Calculated properties

orthorhombic Ca$_2$VO$_3$ (Immm) by r2SCAN+U -> cell volume per atom 12.3 Å³ per atom